DFT results

compound, space group, system, method, remark, result
Ge(110) covered with hydrogen except at the reacting site, -, "band of the bend of GeH bonded to three Ge (4 modes per cell) beside the reacting site before the step BH3(g) → BH2* + H* (at two bonded surface atoms (bare Ge and bare Ge)), simulation cell of 1.4 nm²", PBEsol, -, intensity-weighted band center in the harmonic approximation 545 cm-1
amorphous InGaZnO₄ with 6.9 OH/nm², -, "band of the Al-Cl stretch of Cl bonded to Al (one mode per cell) at the reacting site before the step O-H* + O-AlCl2* → (O)2AlCl* + HCl (earlier: AlCl3 monomer binds at O-H and loses Cl as HCl), simulation cell of 1.2 nm²", rev-vdW-DF2, "such values missed their lab check in r2SCAN+rVV10; one small patch, and a learned potential made the glass; other bonds also changed, which the equation doesn't show", harmonic wavenumber 519 cm-1
3C-SiC, F-43m, "P on Si's site next to a vacancy of Si, 3C polytype, charge -1, Cs symmetry, local vibrational mode: the 3rd highest of 3, mostly of atoms other than the defect's P, in a phonon gap", r²SCAN, "its lab check passed, but had no case like this", harmonic wavenumber 719 cm-1; harmonic frequency with ¹³C replacing one ¹²C atom 1.85 Å from the defect's P 702 cm-1
2H-tungsten(IV) selenide, -, "N_{Se}–V_{Se} complex, 2H polytype, at the measured lattice, charge 0, C1 but nearly C3v symmetry, local vibrational mode: the 2nd highest of 3", RPBE, -, harmonic wavenumber 688 cm-1
Si(110) covered with hydrogen except at the reacting site, -, "band of the bend of SiH bonded to Ge and two Si (2 modes per cell) at the reacting site after the step AsH3(g) → AsH2* + H* (at two bonded surface atoms (bare Ge and bare Ge)), simulation cell of 1.3 nm²", rev-vdW-DF2, the product may have lower forms, intensity-weighted band center in the harmonic approximation 607 cm-1
hydroxylated (101) face of α-cristobalite SiO₂ with 4.9 OH nm⁻² present as single silanols, -, "band of the rock of CH3 bonded to C (the highest in wavenumber of 3 such; one mode per cell) at the reacting site after the step O-SiMe3* + AlMe2(OiPr) → O-AlMe(OiPr)* + SiMe4 (earlier: SiMe3(NMe2) binds at O-H and loses NMe2 as HNMe2), simulation cell of 1.6 nm²", r2SCAN+rVV10, such values missed their lab check in r2SCAN+rVV10; the product may have lower forms, harmonic wavenumber 1194 cm-1; harmonic frequency with H replaced by D 1023 cm-1
"hydroxylated anatase TiO₂(001), with 4.7 terminal OH per nm²", -, "band of the Ti-O stretch of OH bonded to Ti (the lower in wavenumber of 2 such; 3 modes per cell), simulation cell of 1.3 nm²", r2SCAN+rVV10, such values missed their lab check in r2SCAN+rVV10; the real surface's full reconstruction is left out, intensity-weighted band center in the harmonic approximation 650 cm-1; harmonic frequency with H replaced by D 632 cm-1
monoclinic zirconium(IV) oxide, -, "N_{O}–Ti_{Zr} complex, charge +4, at a 3-fold site of O, C1 symmetry, local vibrational mode: the 2nd highest of 2, an asymmetric O-N-O stretch", HSE06 at r2SCAN's lattice, "its lab check passed, but had no case like this", harmonic wavenumber 1007 cm-1
"Mo(110), with half a layer of O in threefold hollows (2×1)", -, "band of the S-H stretch of SH bonded to three Mo (one mode per cell) at the reacting site after the step H2S → SH* + H* (H2S dissociates at a bond to H), 1.1 nm² cell", PBEsol, such values missed their lab check in r2SCAN+rVV10; the product may have lower forms, harmonic wavenumber 2379 cm-1
clean Si₀.₂₅Ge₀.₇₅(001)-(2×1) surface, -, "gain peak (mostly the antisymmetric C-H stretch of CH3 bonded to Si) in the infrared difference spectrum (after less before, reacting groups only, field normal to the surface, 20 cm-1 line width) of the step SiH3CH3(g) → SiH2CH3* + H* (at the two atoms of one dimer (bare Si and bare Si)), simulation cell of 2.5 nm²", r2SCAN+rVV10, the product may have lower forms, harmonic wavenumber 3098 cm-1
bare Ru(0001), -, "band of the wag of CH2 bonded to O and Ru (one mode per cell) at the reacting site after the step OMe* → H2C=O* + H* (earlier: OMe is adsorbed alone), 1.0 nm² cell", PBEsol, such values missed their lab check in r2SCAN+rVV10; the product may have lower forms, harmonic wavenumber 1088 cm-1
rutile tin(IV) oxide, -, "N_{O} defect, charge -1, C2v symmetry, local vibrational mode: the only one, mainly a stretch of Sn-N", RPBE at r2SCAN's lattice, "its lab check passed, but had no case like this", harmonic wavenumber 869 cm-1
β-phase Si₃N₄ (0001) surface with areal densities of 6.0 NH₂/nm² and 6.0 NH/nm², -, "loss peak (mostly the N-H stretch of weakly hydrogen-bonded NH bonded to two Si) in the infrared difference spectrum (after less before, reacting groups only, field normal to the surface, 20 cm-1 line width) of the step N-H* + Ru(EtCp)(dmpd) → N-Ru(EtCp)* + Hdmpd (dmpd = 2,4-dimethylpentadienyl), simulation cell of 1.5 nm²", r2SCAN+rVV10, such values missed their lab check in r2SCAN+rVV10; the product may have lower forms, harmonic wavenumber 3391 cm-1
bare (101̄0) surface of AlN, -, "band of the symmetric N-C stretch of CH3 bonded to N (the lower in wavenumber of 2 such; one mode per cell) at the reacting site after the step Hf(NMe2)4 → Hf(NMe2)3* + NMe2*, simulation cell of 0.9 nm²", HSE06-D3(BJ), the product may have lower forms, harmonic wavenumber 932 cm-1
cubic BAs, F-43m, "Si on B's site next to interstitial H, charge 0, C3v symmetry, local vibrational mode: the 2nd highest of 4, a bend or wag of H across its bond to Si, 2-fold degenerate", RPBE at r2SCAN's lattice, -, vibrational wavenumber in the harmonic approximation using a cell with 64 sites and a single k point 1067 cm-1
α-quartz GeO2, P3121, "F on O's site next to interstitial H, charge 0, C1 symmetry, local vibrational mode: the 3rd highest of 3, a bend or wag of H across its bond to Ge, in a phonon gap", r²SCAN, "its lab check passed, but had no case like this; may lie within the host's longitudinal optical band", harmonic wavenumber 647 cm-1
"hydroxylated hexagonal La2O3(0001), with 10.0 OH per nm²", -, "band of the symmetric La-O stretch of OH bonded to Hf and two La (mixed with the skeletal bend at Hf bonded to three Cl and three O; one mode per cell) at the reacting site after the step O-H* + HfCl4 → O-HfCl3* + HCl, 1.2 nm² cell", rev-vdW-DF2, "such values missed their lab check in r2SCAN+rVV10; one of several forms of this termination; the product may have lower forms; less sure, as it couples to atoms that were held", harmonic wavenumber 304 cm-1
hafnium(IV) silicate, I4₁/amd, "Ti_{Hf}–Hᵢ complex, charge 0, C1 symmetry, local vibrational mode: the 2nd highest of 3, in a phonon gap", r²SCAN, "its lab check passed, but had no case like this", harmonic wavenumber 798 cm-1; harmonic vibrational frequency with ¹⁸O substituted for ¹⁶O at an O site 0.98 Å from the defect H atom 776 cm-1
zinc-blende aluminium arsenide, -, "O_{As}–V_{Al} complex, charge -2, C3v symmetry, local vibrational mode: the 2nd highest of 4", PBEsol at r2SCAN's lattice, may lie within the host's longitudinal optical band, vibrational wavenumber in the harmonic approximation using a cell with 64 sites and a single k point 401 cm-1
bare iridium (111) substrate, -, "band of the twist of NH2 bonded to two Ir (the higher in wavenumber of 2 such; one mode per cell) at the reacting site after the step N2H4 → NH2* + NH2* (N2H4 dissociates at its N-N bond), simulation cell of 1.0 nm²", r2SCAN+rVV10, such values missed their lab check in r2SCAN+rVV10; the product may have lower forms, harmonic wavenumber 817 cm-1; harmonic frequency with H replaced by D 580 cm-1
clean Si₀.₅Ge₀.₅(001)-(2×1) surface, -, "gain peak (mostly the antisymmetric C-H stretch of CH3 bonded to Si) in the infrared difference spectrum (after less before, reacting groups only, field normal to the surface, 20 cm-1 line width) of the step SiH3CH3(g) → SiH2CH3* + H* (at the two atoms of one dimer (bare Si and bare Si)), simulation cell of 2.5 nm²", r2SCAN+rVV10, the product may have lower forms, harmonic wavenumber 3105 cm-1
bare (100) surface of TiN, -, "band of the rock of CH3 bonded to Si (the highest in wavenumber of 3 such; 3 modes per cell) at the reacting site after the step SiMe3Cl → SiMe3* + Cl*, simulation cell of 1.2 nm²", r2SCAN+rVV10, such values missed their lab check in r2SCAN+rVV10; the product may have lower forms, intensity-weighted band center in the harmonic approximation 844 cm-1; harmonic frequency with H replaced by D 747 cm-1
"hydroxylated monoclinic HfO2(-111), with 2.3 terminal OH and 2.3 bridging OH per nm²", -, "band of the bend of OH bonded to two Hf (the 4th highest in wavenumber of 4 such; one mode per cell) at the reacting site after the step O-H* + SiCl4 → O-SiCl3* + HCl, 1.3 nm² cell", r2SCAN+rVV10, such values missed their lab check in r2SCAN+rVV10; the product may have lower forms, harmonic wavenumber 737 cm-1; harmonic frequency with H replaced by D 539 cm-1
bare tantalum (110) substrate, -, "band of the symmetric Ta-C stretch of CH bonded to two C and two Ta (the lower in wavenumber of 2 such; 2 modes per cell) at the reacting site after the step RuCp2 → Ru(C5H5)* + C5H5*, simulation cell of 1.2 nm²", PBEsol, such values missed their lab check in r2SCAN+rVV10; the product may have lower forms, intensity-weighted band center in the harmonic approximation 334 cm-1